Computed values

At the r²SCAN level, an O atom (bonded to 2 In and 2 Zn; 2.57 Å from the defect) at interstitial H (charge -1; as H on metal; nearest metals Zn at 1.7 Å, In at 1.8 Å, Ga at 2.5 Å, Zn at 3.3 Å and Zn at 3.3 Å) in amorphous InGaZnO4 (cooled at 270 K/ps) (remark: such values missed their lab check; a learned potential made the glass; usually not the lowest form at this charge) shows a ¹⁷O quadrupole coupling C_Q (eQV_zz/h) of -1.34 MHz and an asymmetry parameter of the nuclear quadrupole interaction of 0.89.